{"formula": "ordered GeS0.5Se0.5", "sg": "Pmn21", "xc": "LDA", "remark": "doubtful: it includes the strain energy of another functional's geometry", "formation energy per atom [eV/atom]": -0.28}
{"formula": "BeHg3S2Te2", "sg": "Cm", "xc": "PBEsol", "atomic volume [Å³/atom]": 26.5}
{"formula": "ScRuNiSi2", "sg": "I-4m2", "case": "(100) surface, 11.5 Å film", "xc": "PBEsol", "surface energy per unit area [J/m^2]": 2.32}
{"formula": "ordered Mg0.125Cd0.375Zn0.5O", "sg": "Pm", "case": "Ga-for-Cd substitution (Ga_Cd) (site 3 of 3), 1/6 substitution", "xc": "SevenNet-0 (machine-learned potential)", "substitution energy E_sub [eV]": -1.72}
{"formula": "YPd2Zn4", "sg": "P42/mnm", "case": "(100) surface, 7.3 Å film", "xc": "HSE06", "remark": "doubtful", "D(E) averaged from about 0.2 eV below to about 0.2 eV above EF [states/eV per atom]": 0.471}
{"formula": "HfIn2", "sg": "P4/mmm", "case": "Ge-for-In substitution (Ge_In), 1/16 substitution", "xc": "rMS-RPBEl", "D(E) averaged from about 0.4 eV below to about 0.4 eV above EF [states/eV per atom]": 0.659}
{"formula": "SrY2Ni4Ga2", "sg": "C2/m", "case": "(110) surface plane, thickness t = 7.6 Å", "xc": "r²SCAN", "D(E) averaged from about 0.2 eV below to about 0.2 eV above EF [states/eV per atom]": 0.790}
{"formula": "Na2LaBiTe4", "sg": "P2/m", "xc": "r²SCAN", "unit cell dimension a [Å]": 7.915, "lattice parameter b [Å]": 4.570, "c-axis length [Å]": 7.974}
{"formula": "ordered Mg0.25Cd0.5Zn0.25S", "sg": "R3m", "case": "(11-20) surface plane, thickness t = 10.0 Å", "xc": "BLYP", "electron affinity [eV]": 3.79}
{"formula": "K2FeC4O4", "sg": "Fddd", "case": "neutral K vacancy, 44-atom cell, from the pure elements", "xc": "r²SCAN+rVV10", "formation enthalpy [eV]": 3.34}
{"formula": "TeS", "sg": "P212121", "case": "neutral S-on-Te antisite (site 2 of 2), 32-atom cell, S-rich", "xc": "rVV10", "formation enthalpy [eV]": -0.13}
{"formula": "Sc3RhGa2", "sg": "P4/mmm", "case": "neutral antisite Sc on the Ga sublattice (Sc_Ga), 24 atoms/cell", "xc": "r²SCAN", "remark": "doubtful: the result may have an error that comes from the set-up or the analysis", "average outward breathing displacement of the defect's nearest neighbours [Å]": 0.035}
{"formula": "HfV6Ga6", "sg": "Immm", "case": "neutral V vacancy (site 1 of 2), 26-atom cell, from the pure elements", "xc": "PBEsol", "formation enthalpy [eV]": 2.18}
{"formula": "MnAl2", "sg": "Cmcm", "case": "Zn substituting for Al (next to 6 Al and 6 Mn), 1 in 24", "xc": "PBEsol", "remark": "not the ground state", "substitution energy E_sub [eV]": 0.52}
{"formula": "MgHf3Ti2Ni6", "sg": "Immm", "xc": "BLYP", "D(E) averaged from about 0.4 eV below to about 0.4 eV above EF [states/eV per atom]": 0.886}
{"formula": "Sc5RhGa4", "sg": "P4/mmm", "case": "(110) surface plane, thickness t = 9.3 Å", "xc": "WC", "vacuum work function [eV]": 3.44}